Calculated properties

Rh (Fm-3m) (in compression along [100], other stresses relaxed) was studied in r2SCAN, where its σ_true (compression positive) at compressive strain ε = 0.8% equals 2.67 GPa, its σ_true (compression positive) at compressive strain ε = 2% equals 6.69 GPa, its σ_true (compression positive) at compressive strain ε = 4% equals 13.3 GPa, its σ_true (compression positive) at compressive strain ε = 6% equals 19.5 GPa, its σ_true (compression positive) at compressive strain ε = 8% equals 25.1 GPa and its σ_true (compression positive) at compressive strain ε = 10% equals 29.6 GPa.

As on O's site in α-quartz SiO2 (P3221) (in its lowest form at each charge) was studied in DD-r²SCAN (remark: the spin is unsure; not checked against measurements), where its (+/0) donor level above the valence band equals 4.04 eV, its pressure coefficient of the (+1/0) charge transition level with respect to the valence band edge equals 79 meV/GPa and its pressure coefficient of the (+1/0) transition level relative to the conduction band, as depth below the CBM equals 50 meV/GPa.

An inhibitor layer of acetylacetone (enol) (bound by Hacac → C5H7O2* + ½ H2) on clean Mo(110) (slab cell with a surface area of 1.54 nm²) was studied in r²SCAN+rVV10 (remark: this method missed its lab check on layers' densities and losses; this form may be reached only by further steps), where its number of molecules per unit area at saturation (until sites run out or further molecules gain over 2.0 eV less than the first) equals 3.3 molecules per nm².

An O atom (bonded to 1 In and 2 Zn; 3.36 Å from the defect) at an O vacancy holding one H (charge -1; as H on metal; the missing O was bonded to 2 In, 1 Ga and 1 Zn; nearest metals In at 2.0 Å, Zn at 2.0 Å, Ga at 2.5 Å, In at 2.6 Å and Zn at 3.1 Å) in amorphous oxide with a metal composition of In:Ga:Zn = 1:3:6 was studied in r2SCAN (remark: such values missed their lab check; a learned potential made the glass; the structure isn't a minimum in HSE06; metals trap two of the electrons, and in HSE06 such forms are almost never as stable as charge +1; includes a lasting rearrangement of the glass), where its ¹⁷O quadrupolar coupling constant C_Q equals 4.79 MHz and its asymmetry parameter of the nuclear quadrupole interaction equals 0.76.

The initial uptake of bis(ethylcyclopentadienyl)ruthenium after the inhibitor butanal (100 Pa; a full layer wherever it stays) on bare Ru(0001) versus amorphous Al2O3 with 7.2 OH per nm² (precursor at 10 Pa) was studied in transition-state theory on optB88-vdW//r²SCAN+rVV10 (no better than guessing on published processes) (remark: r2SCAN+rVV10 missed its lab check on sticking probabilities; first steps on ideal surfaces, not a film's selectivity; one patch of a glass that a learned potential made; the slab has a lower form; this approach missed its lab check on selectivity; uptake on Al2O3 is rough; uptake on Ru(0001) is rough), where its lg of the substrate-to-substrate uptake rate ratio, Ru(0001) divided by Al2O3, T = 250 °C equals 2.2 and its lg of the substrate-to-substrate uptake rate ratio, Ru(0001) divided by Al2O3, T = 350 °C equals 2.0.

The reaction SiH2(g) → SiH2* (addition to dangling bonds; the Si atom bridges the two sites) at the two atoms of one dimer (bare Ge and bare Ge) on 2×1 reconstruction of the clean Ge(001) surface (lateral cell area of 2.56 nm²) was studied in rev-vdW-DF2//r²SCAN+rVV10 (remark: not checked against measurements; a structure isn't fully relaxed), where its ΔE_rxn from the separated reactants to the product equals -2.64 eV.

Al(NMe2)3 adsorbed on hydroxylated monoclinic ZrO2(-111), with 4.5 bridging OH per nm² (coverage 0.75 per nm², intact) was studied in r²SCAN+rVV10 (remark: not checked against measurements; counts from the monomer, though the vapour can be largely dimers; a bond of the surface opens), where its adsorption energy, negative when adsorption is favourable equals -3.43 eV.

Within r²SCAN+rVV10, OH adsorbed on H-terminated Si(100)-(2×1) with one H per dimer atom (molecular adsorption, coverage 0.85 nm⁻²) (remark: not checked against measurements; a bond of the surface opens) is found to have an adsorption energy, negative when adsorption is favourable of -2.57 eV.

Within PBEsol (partly with r²SCAN force constants) + T-matrix and Boltzmann transport, substitutional platinum in carbon (Fd-3m) (1×10²⁰ cm⁻³ of defects in the +2 charge state, neglecting phonon-carrier scattering) (remark: the same calculation in r2SCAN missed its lab check on dopants that give free carriers; from a small supercell, whose images affect the defect strongly) is found to have a mean defect-induced phonon scattering rate at 4 THz of 270 ns⁻¹, a mean defect-induced phonon scattering rate at 6 THz of 110 ns⁻¹, a mean defect-induced phonon scattering rate at 8 THz of 42 ns⁻¹, a mean defect-induced phonon scattering rate at 12 THz of 41 ns⁻¹, a mean defect-induced phonon scattering rate at 16 THz of 100 ns⁻¹ and a mean defect-induced phonon scattering rate at 24 THz of 110 ns⁻¹.

Within PBE0-D3(BJ)//ωB97X-D3(BJ), the gas-phase ion-pair formation e⁻ + Hf(NMe2)2(OMe) → Hf(NMe2)(OMe)⁺ + NMe2⁻ + e⁻ (remark: not checked against measurements) is found to have a reaction threshold energy from thermochemistry at 0 K of 9.09 eV.

Al(CH3CH(CH2)CH3)2(acac)/CoAl(110) (Al/Co-terminated) (acac: acetylacetonate) was studied in detailed balance with unit sticking on rev-vdW-DF2 (remark: this method missed its lab check on binding energies), where its log10 k_des(200 °C) in s⁻¹ equals -0.5, its log10 k_des(300 °C) in s⁻¹ equals 3.4 and its log10 k_des(400 °C) in s⁻¹ equals 6.1.

Within HSE06, an oxygen divacancy in sapphire (aluminum oxide) (charge -1, spin 1/2, about Ci symmetry, nucleus: O with 4 Al at 1.86 to 1.96 Å, 3.84 Å from the atom with the most spin, mean of 2 alike) is found to have an isotropic ¹⁷O hyperfine constant A_iso of -14.9 MHz, an axial component of the ¹⁷O hyperfine tensor, (A∥ − A_iso)/2 of -1.18 MHz, a ¹⁷O quadrupolar coupling constant C_Q of 2.41 MHz, a nuclear quadrupole coupling asymmetry η of 0.34, a Voronoi spin population of the atom of 0.009 electrons and a l = 0 projected spin population in the atom's PAW sphere of 0.002 electrons.

Within r2SCAN, substitutional iridium in gold (remark: the same calculation in PBEsol missed its lab check) is found to have a V_rel of -3.6 Å3, a dE_f/dε for biaxial strain in the (111) plane, tension positive of 19 meV/% and a strain coefficient of the formation energy for uniaxial stress along [100], tension positive of 2 meV/%.

gaseous SiF2BrI⁺ (doublet, cation of: bromodifluoroiodosilane) was studied in ωB97X-D3(BJ), where its Hirshfeld charge on Si equals 0.56 e, its Hirshfeld charge on each F atom equals -0.12 e, its Hirshfeld charge on Br equals 0.18 e, its Hirshfeld charge on I equals 0.51 e, its Hirshfeld spin population on the Si atom equals 0.01 and its Hirshfeld N_α − N_β for each F atom equals 0.00.

Within harmonic transition-state theory on RPBE//rev-vdW-DF2, the reaction CH2CN(CH2)CH2* → CH2CNCH2* + CH2* on Si-terminated NiSi2(111) is found to have a log10 k_fwd (s⁻¹) at 200 °C of -4.6, a log10 k_fwd (s⁻¹) at 300 °C of -1.5, a log10 k_fwd (s⁻¹) at 400 °C of 0.7 and a log10 k_b (s⁻¹ per site, unit coverages) at 300 °C of 3.1.

An N atom (bonded to 2 C and Si) of intact adsorbed SiH(NMe2)3 on pristine TiN (100) facet (surface concentration Γ = 0.86 nm⁻²) was studied in PBEsol ΔSCF on r²SCAN+rVV10 geometries (remark: not checked against measurements; the hole is probably overscreened in this small cell), where its E_B(N 1s) + Φ(adsorbate-free surface) − E_B(N 1s, N bonded to 2 C and Si in gas-phase SiH(NMe2)3) equals -1.56 eV.

the gas-phase reaction GaH2(OMe) → GaH + MeOH was studied in transition-state theory on ωB97M(2)//PBE0-D3(BJ) (remark: not checked against measurements), where its log10 k_uni (s⁻¹) in the high-pressure limit at 200 °C equals -12.8, its log10 k_uni (s⁻¹) in the high-pressure limit at 300 °C equals -8.2 and its log10 k_uni (s⁻¹) in the high-pressure limit at 400 °C equals -4.9.

Within DD-r²SCAN, a strontium atom occupying a hafnium lattice site in monoclinic hafnia (spin state with total moment 0 μB for defect charge 0 and 1 μB for defect charge -1, metastable form of the defect at charge 0) (remark: one charge is never the lowest (negative U)) is found to have a ΔQ in the one-dimensional configuration coordinate diagram (0/-1) of 5.08 amu^½ Å and a maximum displacement of any atom between the q = 0 and q = -1 geometries of 0.55 Å.

Within LAK on r²SCAN geometries, an O atom (bonded to 3 Ga; 3.70 Å from the defect) at interstitial H (charge -1; as a hydroxyl; nearest metals Ga at 2.5 Å, Zn at 2.5 Å, Ga at 2.6 Å, In at 3.0 Å and Zn at 3.4 Å) in amorphous oxide with a metal composition of In:Ga:Zn = 1:3:2 (remark: such values missed their lab check; a learned potential made the glass; metals trap two of the electrons, and in HSE06 such forms are almost never as stable as charge +1) is found to have a ¹⁷O quadrupolar coupling constant C_Q of 5.73 MHz.

Within unimolecular rate theory on ωB97M(2)//PBE0-D3(BJ), gaseous Cl2 (10 Pa in N2 diluent (100 Pa)) (remark: the same calculation in ωB97M-V missed its lab check on main-group rates) is found to have a log k upper limit (base 10, k in s⁻¹) for total one-step unimolecular decomposition at 100 °C of -25.3, a log k upper limit (base 10, k in s⁻¹) for total one-step unimolecular decomposition at 200 °C of -18.5, a log k upper limit (base 10, k in s⁻¹) for total one-step unimolecular decomposition at 300 °C of -14.1 and a log k upper limit (base 10, k in s⁻¹) for total one-step unimolecular decomposition at 400 °C of -11.0.

out-diffusion of nitrogen at the stepped (211) surface of iridium (absorbed N (up to 2.15 Å deep) to adsorbed, each in its lowest-energy site, 1.4 atoms/nm²) was studied in RPBE on rescaled rev-vdW-DF2 geometries, where its overall energy barrier without zero-point correction equals 0.12 eV.

Within RPBE//rev-vdW-DF2, the elementary step CH3NH2* → CH3* + NH2* on NiSi(111) with mixed Ni/Si termination is found to have an activation energy (E_a) relative to the adsorbed reactant state of 1.63 eV and a transition-state level on the energy profile, with the gas-phase reactant as zero of 0.77 eV.

Within PBE0-D3(BJ)//ωB97X-D3(BJ), the gas-phase dissociative ionization e⁻ + YCl2(NCO) → YCl(NCO) + Cl⁺ + 2 e⁻ (remark: not checked against measurements) is found to have a reaction threshold energy from thermochemistry at 0 K of 18.20 eV.

Within LDA on r²SCAN+rVV10 geometries, the short-circuited W(110)/Pca2_1-Hf0.5Zr0.5O2(001)/W(110) heterostructure (single-domain cation-ordered film of 8 cation layers, sharp interfaces, bcc W electrodes strained to the film lattice, P relative to cubic fluorite) (remark: the same calculation in HSE06 missed its lab check) is found to have a Schottky barrier for electrons Φ_Bn (P away from the contact) of 1.33 eV, a conduction-band offset from the electrode Fermi level (P toward the interface) of 1.56 eV, a Φ_p (P pointing away from the interface) of 2.67 eV and a p-type Schottky barrier with polarisation pointing towards the interface of 2.44 eV.